Calculated properties

crystal  system  functional  remark  result
gas-phase ion-pair formation e⁻ + SiMe3Et → SiMe3⁺ + C2H5⁻ + e⁻  -  r2SCAN-D4//ωB97X-D3(BJ)  not checked against measurements  thermochemical threshold energy at 0 K 10.14 eV
amorphous HfO2 with 6.7 OH per nm²  surface Hf atom (bonded to 6 O, and to Cl of the adsorbate; 3.3 Å below the adsorbate-free surface's top heavy atom; one of 2 alike) beside intact adsorbed ZrCl4, coverage 0.84 per nm²  r2SCAN+rVV10  one small patch, and a learned potential made the glass; a bond of the surface opens  shortest bond length Hf-O 2.00 Å; longest bond length Hf-O 2.26 Å; bond length Hf-Cl (to the adsorbate) 2.62 Å
MoSe$_2$ (2H polytype, P63/mmc) containing 6.7×10²⁰ As atoms per cm³ on 2.08% of its Se lattice sites  layered crystal in bulk form, neutral dopant superlattice, r2SCAN+rVV10 cell parameters of the undoped host, SOC excluded  HSE06 on r2SCAN+rVV10 geometries  this method missed its lab check; the sampled k-points may miss some valleys  optical effective mass of the holes 0.912 m_e; unscreened plasma energy 1.01 eV
process [ReO$_3$Cl(H$_2$O)$_2$](aq) → [ReO$_3$Cl(H$_2$O)](aq) (octahedral singlet to trigonal bipyramidal singlet)  atom balance closed with H2O(liq)  ωB97M-V/SMD//B3LYP-D4 with 12 explicit outer waters and a learned potential's vibrations  not checked against measurements; unsure by about 10 kJ/mol  standard Gibbs energy change at 25 °C 43.0 kJ/mol
gallium-doped wurtzite Al$_{0.67}$Sc$_{0.33}$N (50% of cation sites)  unstressed single-domain crystal, disorder represented by a single Ga$_{24}$Sc$_{16}$Al$_8$N$_{48}$ quasirandom cell  HSE06  not checked against measurements  elastic constant C11 298 GPa; elastic constant C12 141 GPa; elastic constant C13 125 GPa; elastic constant C33 236 GPa; elastic constant C44 86 GPa
dissociation of gas-phase AlFI$_2$⁺ into AlFI⁺ and I  -  ωB97M-V//ωB97X-D3(BJ)  not checked against measurements  dissociation energy at 0 K 1.31 eV
low-density amorphous structure of InGaZnO$_4$ at 4.75 grams per cubic centimetre  O atom (bonded to 1 In, 1 Ga and 1 Zn; 3.24 Å from the defect) at an O vacancy holding one H (charge -1; as H on metal; the missing O was bonded to 2 In and 1 Ga; nearest metals Ga at 1.8 Å, In at 2.2 Å, Zn at 2.7 Å, Ga at 3.0 Å and In at 3.2 Å)  HSE06 on r2SCAN geometries  such values missed their lab check; a learned potential made the glass; it may ionize in a larger cell; metals trap two of the electrons, and in HSE06 such forms are almost never as stable as charge +1  quadrupole coupling C_Q of ¹⁷O 3.56 MHz
short-circuited CoSi$_2$/o-Hf$_{0.5}$Zr$_{0.5}$O$_2$/CoSi$_2$ heterostructure (polar Pca2_1 phase, Si-terminated electrodes, all layers (001)-oriented)  8 cation planes thick, ordered alloy, fluorite-type CoSi2 strained to fit the film, abrupt single-domain model, polarization counted from cubic fluorite, with 1 O removed for each outermost cation at its top interface, polarized away from the top interface  TASK on r2SCAN+rVV10 geometries  the same calculation in HSE06 missed its lab check; the electrode is strained by up to 5.1%  electron barrier (interface that the polarization points away from) 1.89 eV; electron barrier (interface that the polarization points toward) 1.90 eV; hole barrier (interface that the polarization points away from) 3.45 eV; hole barrier (interface that the polarization points toward) 3.43 eV
rearranged F-containing amorphous Al$_2$O$_3$ after adsorption of 1.8 HF/nm²  simulation cell with a 1.11 nm² cross-section parallel to the surface  r2SCAN+rVV10  a rebuilt layer, which a real surface needn't reach; from a provisional projection; one patch of a glass that a learned potential made  mean ICOHP of the intact back bonds to F, O before the modification (surface Al bonded to 1 F of the added atoms) -5.55 eV; mean ICOHP of the intact back bonds to F, O after the modification (surface Al bonded to 1 F of the added atoms) -5.50 eV
a-Si$_2$N$_2$O  one triplet O2 molecule, most favorable site in one cell, center to nearest glass atom 2.42 Å before insertion, shortest contact after insertion 2.54 Å for O–O, no thermal motion  r2SCAN+rVV10  a learned potential made the glass; the search can miss sites where the gas takes an electron or reacts  harmonic wavenumber of the guest with the glass held still (highest mode) 1610 cm-1; harmonic wavenumber of the guest with the glass held still (2nd highest mode) 230 cm-1; harmonic wavenumber of the guest with the glass held still (3rd highest mode) 210 cm-1; harmonic wavenumber of the guest with the glass held still (4th highest mode) 180 cm-1; harmonic wavenumber of the guest with the glass held still (5th highest mode) 140 cm-1; harmonic wavenumber of the guest with the glass held still (6th highest mode) 100 cm-1
Al(N(CH3)2)3Cl adsorbed on Al-terminated θ-CuAl2(001)  -  rev-vdW-DF2  -  net Bader charge on the adsorbate -1.15 e; work function change on adsorption (one adsorbate per 1.83 nm²) -0.34 eV; highest harmonic wavenumber of the adsorbate 3047 cm-1
gas-phase oxidative addition Ru(cymene) + H2 → RuH2(cymene)  cymene: p-cymene  PW6B95-D3(BJ)//ωB97X-D3(BJ) (ωB97X-V for some structures)  the same calculation in ωB97M-V missed its lab check on activation energies; DFT didn't confirm the whole path  transition-state enthalpy at 298 K (relative to the separated reactants, triplet path, step 2 of 2) -57.7 kJ/mol
the gas-phase dissociative ionization e⁻ + EtCOOH → CH3CH2CO2 + H⁺ + 2 e⁻  parent molecule: propionic acid  B2GP-PLYP-D3(BJ)//ωB97X-D3(BJ)  this method's mean absolute error is over its lab check's limit  thermochemical threshold energy at 0 K 18.20 eV
non-crystalline In–Ga–Zn oxide with [In]:[Ga]:[Zn] = 3:1:2  In atom (bonded to 6 O at 2.09 to 2.28 Å), no defects, quench #3  LAK on r2SCAN geometries  such values missed their lab check, which had only other elements; a learned potential made the glass  quadrupole coupling C_Q of ¹¹⁵In -145 MHz
the gas-phase dissociation SeH(OtBu) → SeH + OtBu  -  r2SCAN-D4//ωB97X-D3(BJ)  not checked against measurements  bond dissociation energy at 0 K 2.05 eV
non-crystalline In–Ga–Zn oxide with [In]:[Ga]:[Zn] = 1:1:2  Zn atom (neighbours O at 1.92, 1.97, 1.98 and 2.06 Å; nearest metal Zn at 2.86 Å), no defects, quench #3  HSE06 ΔSCF on r2SCAN geometries  not checked against measurements; a learned potential made the glass  core-level Zn 2p binding-energy shift (relative to its element's mean in the defect-free film) -0.26 eV